- tetragonal Mg3ZnO4 in P4/mmm, no. 123: rigid-ion Morse (force field) G_VRH 103.5 GPa, VRH Young's modulus 258.8 GPa, ΔE (vs. R-3m phase) 1.00 meV/atom
- rhombohedral LiSbS3 in R3c, no. 161: PET-OMAD-S (machine-learned potential) G_VRH 25.09 GPa, VRH Young's modulus 64.35 GPa, single-crystal elastic constant C11 76.21 GPa, single-crystal elastic constant C12 24.79 GPa, single-crystal elastic constant C13 38.93 GPa, single-crystal elastic constant C33 92.36 GPa
- monoclinic Mg2GeSiN4 in P21, no. 4: PET-OMAD-S (machine-learned potential) G_VRH 91.45 GPa, VRH Young's modulus 230.8 GPa, Poisson's ratio (Hill) 0.262, aggregate compressional wave velocity V_P 8.637 km s⁻¹, v_t (polycrystal) 4.905 km s⁻¹, Debye temperature from elastic constants 725.3 K
- TiV in I41/amd: MACE-MPA-0 (machine-learned potential) G_VRH 16.43 GPa, VRH Young's modulus 46.76 GPa, single-crystal elastic constant C11 135.2 GPa, single-crystal elastic constant C12 89.58 GPa, single-crystal elastic constant C13 82.17 GPa, single-crystal elastic constant C33 133.1 GPa